Computed values

We ran optB86b-vdW on GaSn2 (C2/m) and found that its N(E) within ~0.2 eV of E_F is 0.485 states/eV per atom and its average electron speed at the Fermi level is 10.98 10⁵ m/s.

We ran PBEsol on In2AlP2As (Cm) (remark: doubtful) and found that its average high-frequency dielectric constant is 10.88, its average lattice thermal conductivity at 300 K is 18.72 W/m·K, its mean κ_lat of the monoisotopic crystal at T = 300 K is 18.75 W/m·K and its zero-frequency electronic refractive index (directional average) is 3.299.

When Zn6HfO8 (Fm-3m) is calculated with r2SCAN+D3(BJ) (remark: without LO-TO splitting), the highest Γ-point phonon frequency is 657 cm-1.

We ran HSE06 on SrPdSb (P-6m2) (uniaxial ε_[1-100] = +3%, ε_⊥ = 0) and found that its N(E) within ~0.2 eV of E_F is 0.479 states/eV per atom, its average electron speed at the Fermi level is 6.216 10⁵ m/s and its longitudinal stress in uniaxial tension (+) or compression (−) is 2.777 GPa.

When YSeI (Pmmn) ((001) biaxial strain, ε = -1%) is calculated with MACE-MPA-0+D3(BJ) (machine-learned potential), the min. optical phonon freq. at Γ (imag. as negative) is 40.67 cm-1.

When SrCoGa (P4/nmm) is calculated with PBEsol (remark: without LO-TO splitting), the highest Γ-point phonon frequency is 261 cm-1.

When Cd3SnS4 (P4/mmm) is calculated with rSCAN, the N(E) within ~0.2 eV of E_F is 0.099 states/eV per atom.

When NaLiClBr (Pmm2) is calculated with PET-OMAD-S (machine-learned potential), the V/N is 26.7 Å^3/atom.

When AlB2-type zirconium diboride (under +1.5% shear between [0001] and [1-100]) is calculated with HSE06, the computed band gap is 0.00 eV.

When BaPdGe3 (I4mm) is calculated with SCAN, the V/N is 21.5 Å^3/atom.

When TaSi (I41md) is calculated with HISS, the V/N is 16.7 Å^3/atom.

When CClF3 (Cmc21) (at 4 GPa) is calculated with rVV10, the V/N is 12.7 Å^3/atom.